{"compound": "the reaction NiCp(NO)* → Ni(NO)* + (Cp)* on Al/Ni-terminated NiAl(110) precovered with 12.8 Al per nm²", "system": "0.94 nm² cell", "method": "harmonic transition-state theory on RPBE//rev-vdW-DF2", "remark": "the surface itself rearranges; may be too fast, as any rise to the separated fragments isn't counted", "log10 of the forward rate coefficient in s⁻¹ at 200 °C": 13.0, "log10 of the forward rate coefficient in s⁻¹ at 300 °C": 13.0, "log10 of the forward rate coefficient in s⁻¹ at 400 °C": 13.0, "log10 of the reactive sticking coefficient at 300 °C": 0.0}
{"compound": "splitting of surface-bound HI into hydrogen and iodine adatoms on the (110) face of molybdenum already carrying 3.6 PF₃ per square nanometer", "system": "1.12 nm² surface supercell", "method": "harmonic transition-state theory on r2SCAN+rVV10//rev-vdW-DF2", "remark": "the same calculation in rev-vdW-DF2 missed its lab check on clean surfaces' barriers; the saddle is mainly another motion than the bond's breaking", "log10 of the forward rate coefficient in s⁻¹ at 200 °C": 11.3, "log10 of the forward rate coefficient in s⁻¹ at 300 °C": 11.5, "log10 of the forward rate coefficient in s⁻¹ at 400 °C": 11.7, "log10(k_rev/s⁻¹) at 300 °C, per site at unit coverages": -10.2}
{"compound": "CH₃OH(ads) → CH₃O(ads) + H(ads) on Ru(0001) at an O precoverage of 5.9 nm⁻²", "system": "1.02 nm² surface supercell", "method": "harmonic transition-state theory on r2SCAN+rVV10//rev-vdW-DF2", "remark": "the same calculation in rev-vdW-DF2 missed its lab check on clean surfaces' barriers", "log10 of the forward rate coefficient in s⁻¹ at 200 °C": 3.3, "log10 of the forward rate coefficient in s⁻¹ at 300 °C": 5.0, "log10 of the forward rate coefficient in s⁻¹ at 400 °C": 6.2, "log10(k_rev/s⁻¹) at 300 °C, per site at unit coverages": 5.3}
{"compound": "the reaction cyclo[C(CH3)CH2CH2CHCH]* → MeCpH* + H* on Al-terminated D023-ZrAl3(110)", "system": "MeCpH: 1-methylcyclopentadiene", "method": "harmonic transition-state theory on optB88-vdW//rev-vdW-DF2", "remark": "the same calculation in rev-vdW-DF2 missed its lab check on barriers", "log10 of the forward rate coefficient in s⁻¹ at 200 °C": 1.6, "log10 of the forward rate coefficient in s⁻¹ at 300 °C": 3.6, "log10 of the forward rate coefficient in s⁻¹ at 400 °C": 5.1, "log10(k_rev/s⁻¹) at 300 °C, per site at unit coverages": 5.3}
{"compound": "the reaction Ir(hfac)(CO)2* → Ir(CO)2* + hfac* on Ir(111) precovered with 1.2 hfac per nm²", "system": "1.61 nm² cell, hfac: hexafluoroacetylacetonate", "method": "harmonic transition-state theory on RPBE//rev-vdW-DF2", "remark": "the barrier may be too high, as the path starts above the reactants' lowest state; DFT didn't follow the whole path; may be too fast, as any rise to the separated fragments isn't counted", "log10 of the forward rate coefficient in s⁻¹ at 200 °C": -18.1, "log10 of the forward rate coefficient in s⁻¹ at 300 °C": -12.9, "log10 of the forward rate coefficient in s⁻¹ at 400 °C": -9.2, "base-10 logarithm of the reaction probability per incident gas molecule at 300 °C, if not blocked by the layer": -28.3}
{"compound": "Al(CH₃CH(CH₂)CH₃)3Cl(ad) → Al(CH₃CH(CH₂)CH₃)3(ad) + Cl(ad) on Ni₂Al₃(101̄1) (Al-terminated)", "method": "harmonic transition-state theory on r2SCAN+rVV10//rev-vdW-DF2", "remark": "the same calculation in rev-vdW-DF2 missed its lab check on barriers; no saddle was found on the path", "log10 of the forward rate coefficient in s⁻¹ at 200 °C": 8.9, "log10 of the forward rate coefficient in s⁻¹ at 300 °C": 9.9, "log10 of the forward rate coefficient in s⁻¹ at 400 °C": 10.7, "log10(k_rev/s⁻¹) at 300 °C, per site at unit coverages": 7.7}
{"compound": "reaction Ni(tmeda)Cl2* → Ni(CH3N(CH2)CH2CH2N(CH3)CH3)Cl2* + H* on Ni/Si-terminated NiSi(111) precovered with 3.9 I per nm²", "system": "1.54 nm² cell, tmeda: tetramethylethylenediamine", "method": "harmonic transition-state theory on RPBE//rev-vdW-DF2", "remark": "the barrier may be too high, as the path starts above the reactants' lowest state; the barrier may be too low, as DFT didn't follow the whole path; may be too fast, as any rise to the separated fragments isn't counted; may be bound too weakly, as this method favours another spin; the reactant is unbound in this method, so this means little", "log10 of the forward rate coefficient in s⁻¹ at 200 °C": -6.9, "log10 of the forward rate coefficient in s⁻¹ at 300 °C": -3.4, "log10 of the forward rate coefficient in s⁻¹ at 400 °C": -0.9}
{"compound": "bond scission of adsorbed SiIN(CH₃)₂ that gives N(CH₃)₂* and SiI* on the Si-terminated (110) surface of Mo₅Si₃", "method": "harmonic transition-state theory on optB88-vdW//rev-vdW-DF2", "remark": "the same calculation in rev-vdW-DF2 missed its lab check on barriers", "log10 of the forward rate coefficient in s⁻¹ at 200 °C": 2.0, "log10 of the forward rate coefficient in s⁻¹ at 300 °C": 3.7, "log10 of the forward rate coefficient in s⁻¹ at 400 °C": 4.9, "log10(k_rev/s⁻¹) at 300 °C, per site at unit coverages": 1.8}
{"compound": "reaction NH₃* + F* → NH₂* + HF* on the Hf/N-terminated HfN(100) surface", "method": "harmonic transition-state theory on RPBE//rev-vdW-DF2", "remark": "freeing the products takes more than this barrier; the path's real top is probably higher; only an estimate, as no saddle converged; a reactant or product has no intact minimum", "log10(kf/s⁻¹) at 200 °C, per site at unit coverages": -4.7, "log10(kf/s⁻¹) at 300 °C, per site at unit coverages": -1.7, "log10(kf/s⁻¹) at 400 °C, per site at unit coverages": 0.4}
{"compound": "dissociation of adsorbed CH₃CH₂OH into adsorbed CH₂CH₂OH and H on Rh(111) at an EtCp precoverage of 1.9 nm⁻²", "system": "1.57 nm² surface supercell", "method": "harmonic transition-state theory on r2SCAN+rVV10//rev-vdW-DF2", "remark": "the same calculation in rev-vdW-DF2 missed its lab check on clean surfaces' barriers; the slab's lower magnetic state isn't used", "log10 of the forward rate coefficient in s⁻¹ at 200 °C": 5.9, "log10 of the forward rate coefficient in s⁻¹ at 300 °C": 6.9, "log10 of the forward rate coefficient in s⁻¹ at 400 °C": 7.6, "log10(k_rev/s⁻¹) at 300 °C, per site at unit coverages": 6.1}
{"compound": "the reaction SiH3Cl* → SiH2Cl* + H* on Co/Si-terminated CoSi(100) precovered with 3.4 CO per nm²", "system": "1.17 nm² cell", "method": "harmonic transition-state theory on r2SCAN+rVV10//rev-vdW-DF2", "remark": "the same calculation in rev-vdW-DF2 missed its lab check on clean surfaces' barriers; it may split as it lands; the slab's lower magnetic state isn't used", "log10 of the forward rate coefficient in s⁻¹ at 200 °C": 10.1, "log10 of the forward rate coefficient in s⁻¹ at 300 °C": 10.7, "log10 of the forward rate coefficient in s⁻¹ at 400 °C": 11.1}
{"compound": "the reaction MoH2Cp2* → MoH2(Cp)* + (Cp)* on Si-terminated tetragonal MoSi2(112) precovered with 6.1 Cl per nm²", "system": "1.65 nm² cell", "method": "harmonic transition-state theory on optB88-vdW//rev-vdW-DF2", "remark": "the same calculation in rev-vdW-DF2 missed its lab check on clean surfaces' barriers; the surface itself rearranges; includes a transfer of charge that depends on the cell, and is probably overstated; the layer rearranges into a higher form than its reference, and a lower one may exist; the search may have missed a lower arrangement of the layer; may include a further rebuilding of the surface; DFT didn't follow the whole path; may be too fast, as any rise to the separated fragments isn't counted", "log10 of the forward rate coefficient in s⁻¹ at 200 °C": -15.0, "log10 of the forward rate coefficient in s⁻¹ at 300 °C": -10.2, "log10 of the forward rate coefficient in s⁻¹ at 400 °C": -6.8}
{"compound": "Al(C₂H₅)I* → AlI* + C₂H₅* on the Al/Cu-terminated θ-CuAl₂(101) surface", "method": "harmonic transition-state theory on RPBE//rev-vdW-DF2", "log10 of the forward rate coefficient in s⁻¹ at 200 °C": 2.9, "log10 of the forward rate coefficient in s⁻¹ at 300 °C": 4.5, "log10 of the forward rate coefficient in s⁻¹ at 400 °C": 5.6, "log10(k_rev/s⁻¹) at 300 °C, per site at unit coverages": 4.5}
{"compound": "Br loss from MoBr₄* to give MoBr₃* and Br* on the Si-terminated (110) facet of Mo₃Si already carrying 7.4 Cl adatoms per nm²", "system": "1.35 nm² surface supercell", "method": "harmonic transition-state theory on rev-vdW-DF2", "remark": "this method missed its lab check on clean surfaces' barriers; the layer rearranges into a higher form than its reference, and a lower one may exist; may be too fast, as any rise to the separated fragments isn't counted", "log10 of the forward rate coefficient in s⁻¹ at 200 °C": 8.5, "log10 of the forward rate coefficient in s⁻¹ at 300 °C": 9.2, "log10 of the forward rate coefficient in s⁻¹ at 400 °C": 9.6}
{"compound": "the reaction SiF3* → SiF2* + F* on Si-terminated HfSi(210) (axes b < c < a)", "method": "harmonic transition-state theory on RPBE//rev-vdW-DF2", "log10 of the forward rate coefficient in s⁻¹ at 200 °C": 10.5, "log10 of the forward rate coefficient in s⁻¹ at 300 °C": 10.9, "log10 of the forward rate coefficient in s⁻¹ at 400 °C": 11.3, "log10(k_rev/s⁻¹) at 300 °C, per site at unit coverages": 9.6}